DFT results

According to finite-field PBEsol, those unreacted O-H bonds that were held in place (2 per cell) around the step O-H* + O-Si(nPr)Cl2* → (O)2Si(nPr)Cl* + HCl (earlier: Si(nPr)Cl3 binds at O-H and loses Cl as HCl) on amorphous SiO2 with 4.1 OH/nm² (1.5 nm² cell) (remark: not checked against measurements; one small patch, and a learned potential made the glass; the product may have lower forms; each bond is taken as a local mode) has a total integrated IR intensity of their stretching bands after the step (out-of-plane polarization) of 37 km/mol. At the RPBE//r2SCAN+rVV10 level, the reaction O-H* + GaCl3 → O-GaCl2* + HCl (first ligand exchange) on hydroxylated m-HfO2(-111) (2.3 terminal OH nm⁻², 2.3 bridging OH nm⁻²) (1.31 nm² cell) (remark: r2SCAN+rVV10 missed its lab check on barriers; a higher saddle may lie on the way) shows a ΔE‡ relative to the adsorbed reactants of 1.21 eV, a transition state energy ETS referenced to the non-interacting reactants of 0.12 eV, a reverse barrier from an intermediate of 0.61 eV and an overall activation energy (maximum energy increase from any state to any later state, including desorption) of 1.21 eV.